First-principles data

| crystal | symmetry | system | theory | result |
|---|---|---|---|---|
| Rh2AuSn4 | C2/m | - | r²SCAN | modulus of rigidity (G) 40 GPa; Young's modulus E 107 GPa |
| Ba<sub>2</sub>MgTi<sub>3</sub>O<sub>9</sub> | P4/mmm | - | r2SCAN+rVV10 | vertical energy gap from the conduction band edge to the next band up 0.05 eV; smallest separation ΔE<sub>min</sub> to the next band for near-edge hole states 0.00 eV; m<sub>h</sub>* along the lightest direction 2.11 m0; hole effective mass in the heaviest direction 2.39 m0; magnitude of the exchange splitting of the valence band edge 0.00 eV; separation ΔE between the top valence band and the next lower band at the hole band edge 0.11 eV |
| Zr5TaSi4 | P4/m | (100) surface | r2SCAN+rVV10 | γ<sub>surf</sub> 2.37 J m-2 |
| PdGe<sub>2</sub> | Pnnm | - | r²SCAN | volume 17.6 A^3/atom |
| Ba<sub>2</sub>Hf<sub>3</sub>O<sub>8</sub> | C2/m | - | the RPA on the rivals' mixture (on r2SCAN's orbitals) | energy above the mixture of competing phases (RPA) 116 meV atom⁻¹ |
| Mn<sub>9</sub>Co<sub>4</sub>Ga<sub>11</sub> | C2/m | (001) facet | r²SCAN | γ<sub>surf</sub> 1.21 J m-2 |
| Cd<sub>4</sub>ZnS<sub>5</sub> | I-4 | temperature: 300, carriers: electrons, doping: 19 | r²SCAN | AMSET-calculated n-type mobility at 300 K along the axis with the second-highest mobility 270 cm2/V·s; relative contribution of polar optical phonons to electron scattering in the pure crystal at 300 K 93 %; 1/τ<sub>POP</sub> (electrons, pure crystal, 300 K) 35.2 per ps; μ<sub>e</sub> (n = 10¹⁹ cm⁻³, 300 K, AMSET) 258 cm2/V·s; electron conductivity σ<sub>n</sub> at 300 K (10¹⁹ electrons/cm³, AMSET) 413 S/cm; peak n-type thermoelectric power factor S²σ at 300 K along the most favorable axis, from AMSET 4.7 μW/(cm K²) |
| In<sub>2</sub>S<sub>5</sub> | P2<sub>1</sub>/c | (001) facet | r²SCAN | valence band maximum below the vacuum level 6.42 eV |